Computed values

orthorhombic YVO3 | PBE | total magnetic moment per atom: 0.40 μ_B/atom
BaSb in Immm | r²SCAN+rVV10 | cell volume per atom: 45.3 Å^3/atom